Calculated properties

[DFT (LDA)] Ge-substituted α-PbO₂-type TiO₂ (1 Ge_Ti per 8 f.u.), relaxed to zero stress (remark: the same calculation in r2SCAN+rVV10 missed its lab check; these methods wrongly put other TiO2 phases below rutile; the α-PbO2-type cell's phonons weren't tested): energy difference ΔE relative to the rutile structure = -31.9 meV per formula unit
[B2GP-PLYP-D3(BJ)//ωB97X-D3(BJ)] gas-phase ion-pair formation e⁻ + TiCp(OMe)2 → Ti(OMe)2⁺ + Cp⁻ + e⁻ (remark: not checked against measurements): thermochemical threshold at 0 K = 8.59 eV
[r2SCAN+rVV10 on rescaled r2SCAN geometries] IrAl [Pm-3m], interstitial H, most stable site, H next to 2 Ir and 4 Al, H taken from H2 gas (remark: not checked against measurements; the real crystal is probably full of vacancies, unlike this ideal one): solution energy without ZPE correction = 1.69 eV, solution energy with zero-point vibrational energy (ZPVE) evaluated at the r2SCAN level = 1.75 eV
[RPBE//rev-vdW-DF2] HfSi [Pnma], (100) surface, outer planes as cut: Si/Hf/Hf/Si at depths of 0.0/0.9/1.9/2.8 Å, axes: 6.9 × 3.8 × 5.2 Å (remark: not checked against measurements): surface formation energy = 2.27 J m⁻²
[HSE06 ΔSCF on r2SCAN geometries] amorphous InGaZnO4 of low density (5.53 g/cm³), In atom (neighbours O at 2.12, 2.17, 2.19, 2.24, 2.24 and 2.25 Å; nearest metal In at 3.19 Å; 2.73 Å from the defect) at interstitial H (charge +1; as a hydroxyl; nearest metals In at 2.7 Å, In at 2.7 Å, Ga at 2.9 Å, In at 3.6 Å and Ga at 4.0 Å) (remark: not checked against measurements; a learned potential made the glass; without the cell's charged background, about 0.2 eV higher per unit of positive charge): ΔE_B(In 3d) with respect to the pristine-film In average = 0.13 eV
[DFT-r2SCAN] amorphous In-Ga oxide (In:Ga = 1:5), O atom (bonded to 1 In and 2 Ga; to 2 In and 2 Ga without the defect; 2.01 Å from the defect) at interstitial H (charge -1; as a hydroxyl; nearest metals Ga at 2.5 Å, In at 2.5 Å, Ga at 2.5 Å, Ga at 2.8 Å and In at 2.9 Å) (remark: such values missed their lab check; a learned potential made the glass; metals trap two of the electrons, and in HSE06 such forms are almost never as stable as charge +1): C_Q (e²qQ/h) of ¹⁷O = 5.09 MHz, asymmetry parameter of the nuclear quadrupole interaction = 0.36
[DFT-HSE06] 4H-SiC [P63mc], interstitial Co, net spin 2 μB at charge +1 and 1 μB at charge 0, in a metastable form at charge 0 (remark: one charge is never the lowest (negative U); a lower electronic state was found; the carrier changes its orbital on the way; one vibration describes it poorly; such barriers missed their lab check, and real ones can be far lower): classical electron-capture energy barrier from the crossing of the configuration-coordinate curves, initial charge +1 = 0.05 eV, activation barrier for capture of an electron at charge +1, Marcus model = 0.02 eV, classical thermal barrier for hole capture from the 1D configuration-coordinate model, starting charge state 0 = 2.50 eV, Marcus barrier for valence-band hole capture by the 0 charge state = 0.49 eV
[DD-PBE0] a-InGaZnO (In:Ga:Zn = 4:1:1) with one O atom replaced by N, averaged across sites (remark: a learned potential made the glass; not checked against measurements, and a related check on crystals missed; a single hole may be bound too weakly): effective correlation energy U = 0.10 eV